crystal & symmetry & case & functional & remark & result \\
\hline
rutile-type FeF$_{2}$ & - & - & r²SCAN+U & - & vibrational free energy at 50 K 48 meV atom⁻¹; vibrational free energy at 100 K 46 meV atom⁻¹; vibrational free energy at 200 K 34 meV atom⁻¹; vibrational free energy at 298 K 13 meV atom⁻¹; vibrational free energy at 600 K -92 meV atom⁻¹; vibrational free energy at 1000 K -288 meV atom⁻¹ \\
K$_{2}$NaAlP$_{2}$ & Ibam, orthorhombic & - & r²SCAN+rVV10 & - & ω$_{max}$ 403 cm⁻¹; highest zone-centre LO frequency 402 cm⁻¹; average phonon frequency 192 cm⁻¹; first-moment Debye temperature 369 K; widest phononic band gap 11 cm⁻¹; zero-point energy 35.8 meV atom⁻¹ \\
InS & P6$_{3}$/mmc, hexagonal & - & r²SCAN+SOC & - & intrinsic thermopower at 900 K -314 uV/K \\
orthorhombic Cu$_{2}$GeSe$_{3}$ & Imm2, orthorhombic & Cu 2p core level, reference: copper, in space group 225 & DFT (r2SCAN) & - & electron binding energy with the Fermi level taken as zero 932.45 eV; XPS binding energy shift -0.25 eV; core-level shift in the initial-state approximation -0.89 eV; final-state contribution to the CLS 0.64 eV \\
CrMo$_{2}$Se$_{4}$S$_{2}$ & Pc, monoclinic & T = 600 K & r²SCAN+rVV10 & metallic, and in good metals electrons carry most of the heat; the lattice part leaves out scattering by electrons, so may be too high & lattice thermal conductivity κ$_{L}$ in the a direction 0.83 W/m-K; lattice thermal conductivity along the b axis 23 W/m-K; lattice thermal conductivity along the c axis 22 W/m-K \\
AgSiF6 & P-1 & at 300 K & DFT (r2SCAN) & - & size of cubic forces relative to harmonic forces in per cent for classical thermal motion 16; percent of heat-carrying phonon scattering due to four-phonon processes 22; Wigner coherence term as a percentage of total κ$_{L}$ 7 \\
half-Heusler ScNiSb & F-43m, cubic & - & DFT (r2SCAN) & - & phonon-induced slope of E$_{g}$(T) at room temperature without thermal expansion -0.17 meV/K; zero-point vibrational correction to the bandgap without lattice expansion -31 meV; electron-phonon renormalization of the band gap at room temperature (fixed lattice) -63 meV \\
Li$_{2}$(BH$_{4}$)(NH$_{2}$) & R-3, rhombohedral & - & DFT (r2SCAN) & - & vibrational free energy at 50 K 189 meV atom⁻¹; vibrational free energy at 100 K 188 meV atom⁻¹; vibrational free energy at 200 K 183 meV atom⁻¹; vibrational free energy at 298 K 174 meV atom⁻¹; vibrational free energy at 600 K 122 meV atom⁻¹; vibrational free energy at 1000 K 13 meV atom⁻¹ \\